Formula	Space group	Theory	Remark	Mixing energy relative to Mg3AlGaO6 and Mg3AlScO6 in the R3m structure [meV per atom]
monoclinic GaScAl2Mg6O12	Pm	RPBE	doubtful: it includes the strain energy of another functional's geometry	-1.136